DFT results

clean ruthenium (0001) surface, reaction HfCl4 → HfCl3* + Cl* at a full inhibitor layer of N,N-dimethylaniline (bound by PhNMe2 → C8H10N* + ½ H2; 1.9 per nm²), supercell area of 1.57 nm² by rev-vdW-DF2//r2SCAN+rVV10 (remark: not checked against measurements; the inhibitors move aside, over an unknown barrier) -> reaction energy with the products still adsorbed, referenced to the separated reactants 0.25 eV
reaction MoH(Cp)* → MoH* + (Cp)* on Mo(321) by RPBE//rev-vdW-DF2 (remark: this method puts whole depositions too far uphill) -> ΔE of reaction with adsorbates at infinite separation -0.66 eV